Computed values

1. tetragonal Ta3Al2 [P4/mbm, #127]: EAM (force field) arithmetic mean of the Voigt and Reuss shear moduli 38.34 GPa, VRH Young's modulus 106.8 GPa, C11 187.6 GPa, C12 157.3 GPa, C13 146.2 GPa, C33 220.2 GPa
2. orthorhombic BaCu2Al [Pmmn, #59], (010) facet, 10.4 Å film: DFT-PBEsol work function φ 3.44 eV
3. Al6C3N2 [R-3m], Se substituting for C (6-fold site), 1 in 12: DFT-PBEsol (remark: doubtful) total spin moment m_s of the cell 0.387 Bohr magnetons, largest local spin magnetic moment μ_spin 0.014 Bohr magnetons
4. Sn6GeSi5 [Pm]: DFT-r2SCAN a-axis lattice constant 7.386 Å, unit-cell edge length b 4.255 Å, unit-cell parameter c 10.45 Å
5. Ni3GaTe2 [P63/mmc]: rVV10 (remark: without LO-TO splitting) highest-frequency Γ mode without LO–TO splitting 294 1/cm
6. MnAu5Al [P4/mmm], neutral Au-on-Mn antisite, 28-atom cell, from the pure elements: DFT-r2SCAN energy of formation 0.88 eV
7. CoRhTe2Br2 [Pm]: DFT-HSE06 average electron effective mass 0.46 m_0
8. LaRhGe [P63/mmc]: HSEsol calculated band-gap energy 0.00 eV